Computed values

Within DFT-HSE06, Fe6Co4PtNi (P4mm) (remark: doubtful: it includes the strain energy of another functional's geometry) is found to have an E_f of -0.40 eV per atom. Within PET-OMat-S (machine-learned potential), neutral Si_{Co} in Co₃Al₃Si (R-3m) (28-atom supercell, referenced to the pure elements) is found to have a ΔE_f of 2.26 eV. Within DFT-r2SCAN, Na_{Sr} in SrY₂O₄ (Cmcm) (10% Na-doped) is found to have a lattice parameter a of 3.363 angstrom, a unit-cell parameter b of 11.16 angstrom, a c lattice constant of 11.06 angstrom, a doped-site bond distance d_avg, averaged over the 6 nearest neighbours of 2.648 angstrom and a per-atom volume change ΔV/V_0 of -0.171 %. Within DFT-PBEsol, SrCaTa₂N₂O₄ (Pm) is found to have an aggregate shear-wave velocity V_S of 3.442 km s⁻¹ and a θ_D from the mean sound velocity of 486.9 K. Within r2SCAN+SOC, neutral Va_{S} (next to 3 Sn) in WSn₃S₄Se₄ (R3m) (48-atom supercell, referenced to the pure elements) (remark: doubtful: it includes the strain energy of another functional's geometry) is found to have a ΔE_f of -0.09 eV. Within PBEsol+DMFT, Li_{Ni} in PtNi₃ (P6₃/mmc) (substitution level 1/18) is found to have a maximum dynamically screened moment of a d shell in the paramagnetic state of 0.348 μB and a maximum equal-time d-shell moment of 1.056 μB. Within DFT-HSE06, Ga_{Hg} in CsLiHgSe₂ (Cmme) (substitution level 1/6) (remark: doubtful: it includes the strain energy of another functional's geometry) is found to have a substitutional energy of 0.75 eV. Pb_{In} in InAl₅P₃Sb₃ (P3m1) (substitution level 1/4) was studied in DFT-PBEsol (remark: doubtful), where its substitutional energy equals 0.64 eV. Within DFT-r2SCAN, the (010) surface plane of CoNiCu₄ (Cm) (film thickness 3.7 Å) (remark: doubtful) is found to have an electron spin polarization in an energy window around E_F of -35.19 %. Ta₃GaN (Cmcm) was studied in DFT-PBEsol, where its average DOS within approximately ±0.4 eV of the Fermi level equals 0.414 states/eV per atom, its modulus of rigidity (Hill average) equals 106.4 GPa, its E_VRH equals 278.8 GPa, its ν (Hill average) equals 0.310, its longitudinal sound speed in the polycrystalline material equals 5.114 km s⁻¹ and its aggregate shear-wave velocity V_S equals 2.683 km s⁻¹. The (10-10) surface plane of MgSc₂N (P6₃/mmc) (film thickness 8.3 Å) was studied in DFT-r2SCAN, where its E_surf equals 1.46 J/m2. Within DFT-r2SCAN, Co₃Cu₅ (R-3m) is found to have a total magnetic moment per atom of 0.68 μB/atom.